With DFT-r2SCAN, we obtain for Tl2BiAsSnS6 [No. 143] an electron effective mass of 0.41 m_e.

Calculations on Ta3W5 [No. 47] with MACE-MPA-0 (machine-learned potential) yield a lowest optical phonon frequency at Γ (imaginary shown as negative) of 84.47 1/cm.

Calculations on a nanosheet of Mg2SnBr6 (strained -0.8% along both in-plane axes) with DFT-PBE yield an ionization potential of 6.30 eV.

Calculations on TiSi2O6 [C2] (+2% uniaxial strain along [010], other dimensions held) with rigid-ion Morse (force field) yield a ΔE vs. the undeformed cell of 1.121 meV per atom and a uniaxial stress σ (positive in tension) of 1.236 GPa.